First-principles data

[DFT (r2SCAN)] La₂Pd₄AlGe₃ (P4̄m2, #115): states at the Fermi level per eV per atom of its element (La 5d) = 0.85, states at the Fermi level per eV per atom of its element (La 4f) = 0.084, states at the Fermi level per eV per atom of its element (Pd 4d) = 0.31, states at the Fermi level per eV per atom of its element (Al 3p) = 0.57, states at the Fermi level per eV per atom of its element (Ge 4s) = 0.026, states at the Fermi level per eV per atom of its element (Ge 4p) = 0.54
[DFT (r2SCAN)] Pd₈SnSi₂ (C2/m, #12): states at the Fermi level per eV per atom of its element (Pd 4d) = 0.24, states at the Fermi level per eV per atom of its element (Sn 5s) = 0.073, states at the Fermi level per eV per atom of its element (Sn 5p) = 0.42, states at the Fermi level per eV per atom of its element (Si 3p) = 0.36
[DFT (r2SCAN)] ordered In₀.₅Ga₁.₅Sn (Cmmm, #65): states at the Fermi level per eV per atom of its element (In 5s) = 0.12, states at the Fermi level per eV per atom of its element (In 5p) = 0.24, states at the Fermi level per eV per atom of its element (Ga 4s) = 0.11, states at the Fermi level per eV per atom of its element (Ga 4p) = 0.28, states at the Fermi level per eV per atom of its element (Sn 5s) = 0.086, states at the Fermi level per eV per atom of its element (Sn 5p) = 0.36
[DFT (r2SCAN)] La₃AgZn (Cmcm, #63): states at the Fermi level per eV per atom of its element (La 5d) = 1.17, states at the Fermi level per eV per atom of its element (La 4f) = 0.10, states at the Fermi level per eV per atom of its element (Ag 4d) = 0.10, states at the Fermi level per eV per atom of its element (Zn 3d) = 0.014
[DFT (r2SCAN)] TiWRh₆ (P6̄m2, #187): states at the Fermi level per eV per atom of its element (Ti 3d) = 0.42, states at the Fermi level per eV per atom of its element (W 5d) = 0.42, states at the Fermi level per eV per atom of its element (Rh 4d) = 0.60
[r²SCAN+rVV10] La2NiBeI (P-6m2): states at the Fermi level per eV per atom of its element (La 5d) = 0.68, states at the Fermi level per eV per atom of its element (La 4f) = 0.082, states at the Fermi level per eV per atom of its element (Ni 3d) = 0.25, states at the Fermi level per eV per atom of its element (I 5p) = 0.037
[DFT (r2SCAN)] HfTe (I41md): states at the Fermi level per eV per atom of its element (Hf 5d) = 0.090, states at the Fermi level per eV per atom of its element (Te 5s) = 0.001, states at the Fermi level per eV per atom of its element (Te 5p) = 0.004
[DFT (r2SCAN)] Ca₃Ni₈Sn (R3m, #160): states at the Fermi level per eV per atom of its element (Ca 3d) = 0.18, states at the Fermi level per eV per atom of its element (Ni 3d) = 0.79, states at the Fermi level per eV per atom of its element (Sn 5s) = 0.044, states at the Fermi level per eV per atom of its element (Sn 5p) = 0.47
[DFT (r2SCAN)] ScWC₂ (P6₃/mmc, #194): states at the Fermi level per eV per atom of its element (Sc 3d) = 0.23, states at the Fermi level per eV per atom of its element (W 5d) = 1.28, states at the Fermi level per eV per atom of its element (C 2p) = 0.65
[DFT (r2SCAN)] Mg₃NbRh₄ (I4/mmm, #139): states at the Fermi level per eV per atom of its element (Nb 4d) = 0.54, states at the Fermi level per eV per atom of its element (Rh 4d) = 0.23
[DFT (r2SCAN)] CaY₂Pd₃Al₃ (Amm2, #38): states at the Fermi level per eV per atom of its element (Ca 3d) = 0.39, states at the Fermi level per eV per atom of its element (Y 4d) = 0.83, states at the Fermi level per eV per atom of its element (Pd 4d) = 0.19, states at the Fermi level per eV per atom of its element (Al 3p) = 0.63
[DFT (r2SCAN)] Sr₂PdAlO₆ (I4/m, #87): states at the Fermi level per eV per atom of its element (Sr 4d) = 0.065, states at the Fermi level per eV per atom of its element (Pd 4d) = 0.79, states at the Fermi level per eV per atom of its element (Al 3p) = 0.008, states at the Fermi level per eV per atom of its element (O 2p) = 0.64